First-principles data

Crystal; System; Method; Remark; Result
CH3C adlayer on the Al-terminated Al3Ta (110) facet; surface cell area 1.4 nm²; rev-vdW-DF2; "not checked against measurements; lies above a mixture of thinner and denser layers in rev-vdW-DF2"; adsorbate formation energy averaged over the layer, 5.0 nm⁻², with chemical potentials set by CH4(g) and H2(g) 2.19 eV
CN adlayer on the N-terminated ε-TaN(10-11) surface; surface cell area 1.12 nm²; r²SCAN+rVV10//rev-vdW-DF2; "not checked against measurements; the surface itself rearranges; a forced packing, past saturation"; integral formation energy per adsorbate at 12.5 nm⁻² coverage, vs. CH4(g), NH3(g) and H2(g) 3.09 eV
an adlayer of atomic F on Si-terminated CoSi2(111); 1.12 nm² cell; optB88-vdW//rev-vdW-DF2; "not checked against measurements; the surface itself rearranges"; adlayer formation energy per adsorbate at 13.5/nm², with gas-phase F2 as the reference state -3.85 eV
CH3C adsorbed on Ni(111); surface cell area 0.85 nm²; RPBE//rev-vdW-DF2; not checked against measurements; "adsorbate formation energy averaged over the layer, 1.2 nm⁻², with chemical potentials set by CH4(g) and H2(g) 1.95 eV; adsorbate formation energy averaged over the layer, 3.5 nm⁻², with chemical potentials set by CH4(g) and H2(g) 1.99 eV; adsorbate formation energy averaged over the layer, 4.7 nm⁻², with chemical potentials set by CH4(g) and H2(g) 2.00 eV; adsorbate formation energy averaged over the layer, 5.9 nm⁻², with chemical potentials set by CH4(g) and H2(g) 2.09 eV; adsorbate formation energy averaged over the layer, 7.1 nm⁻², with chemical potentials set by CH4(g) and H2(g) 2.19 eV; adsorbate formation energy averaged over the layer, 8.3 nm⁻², with chemical potentials set by CH4(g) and H2(g) 2.30 eV"